Within r²SCAN, Sc3Al2B2 in Cmmm, no. 65 is found to have a D_calc of 3.31 g/cm^3, a signed distance to the hull of all other phases (positive above) of 25 meV/atom, a cohesive energy per atom of 5.16 eV/atom and a DOS(E_F) of 0.30 per eV per atom.
BaGa2As2 in P2/m was studied in r²SCAN, where its D_calc equals 5.44 g/cm^3, its signed distance to the hull of all other phases (positive above) equals 22 meV/atom and its cohesive energy per atom equals 3.47 eV/atom. When BaGa2As2 (phase not stated) is measured, the density is 5.53 g/cm³ (200 K, calculated from X-ray cell).
Within r²SCAN, CoV2S4 in C2/m, no. 12 is found to have a D_calc of 4.24 g/cm^3, a signed distance to the hull of all other phases (positive above) of 30 meV/atom, a cohesive energy per atom of 4.72 eV/atom and a DOS(E_F) of 0.06 per eV per atom.
Within r²SCAN, TiPdGe in P-62m, no. 189 is found to have a D_calc of 8.08 g/cm^3, a signed distance to the hull of all other phases (positive above) of 30 meV/atom, a cohesive energy per atom of 4.93 eV/atom and a DOS(E_F) of 0.36 per eV per atom.
Within r²SCAN, SrGa12O19 (strontium hexagallate) in P6_3mc, no. 186 is found to have a D_calc of 6.14 g/cm^3, a signed distance to the hull of all other phases (positive above) of -3 meV/atom and a cohesive energy per atom of 4.98 eV/atom.
Within r²SCAN+U, BaNi2Sc8O15 in Cmc2_1, no. 36 is found to have a D_calc of 4.53 g/cm^3 and a signed distance to the hull of all other phases (positive above) of 13 meV/atom.
Within r²SCAN+U, orthorhombic NH4MnF3 is found to have a D_calc of 2.85 g/cm^3 and a signed distance to the hull of all other phases (positive above) of -20 meV/atom. When NH4MnF3 (cubic perovskite, Pm-3m) is measured, the density is 2.76 g/cm³ (pycnometry).
Within r²SCAN, CdZn4Se5 in I-4m2 is found to have a D_calc of 5.35 g/cm^3, a signed distance to the hull of all other phases (positive above) of 9 meV/atom and a cohesive energy per atom of 2.78 eV/atom.